Computed values

WC run on InGa2Al2As2P3 [Cm] (remark: doubtful: it includes the strain energy of another functional's geometry) finished: ΔE_mix vs. Cm InGa2Al2As5 and Cm InGa2Al2P5 = 2.974 meV per atom